When beta-cristobalite SiO2 [I-42d] is calculated with rigid-ion Morse (force field) (remark: doubtful), the energy relative to the P3121 structure is 74.01 meV/atom.
We ran PBEsol+D3(BJ) on selenium (Se) [R-3, no. 148] and found that its energy relative to the P3121 structure is 43.24 meV/atom.